When BeZnSe2 (P-4m2) is calculated with PBEsol, the energy per atom referenced to the Pmn21 structure is 6.13 meV per atom.